clean RuAl(110), surface Ru atom (bonded to 6 Al and 4 Ru, and to C and Al of the adsorbate; 0.2 Å above the adsorbate-free surface's top heavy atom) beside intact adsorbed AlMe2Cl, adsorption density 1.00 nm⁻²
functional: r²SCAN+rVV10
remark: at best metastable, as a reacted form is lower
distance from Ru to its nearest bonded Al neighbour: 2.57 angstrom
longest Ru–Al bond length: 2.72 angstrom
shortest Ru–Ru bond length: 2.93 angstrom
longest Ru–Ru bond length: 3.12 angstrom
length of the Ru-C bond to the adsorbed species: 2.35 angstrom
length of the Ru-Al bond to the adsorbed species: 2.51 angstrom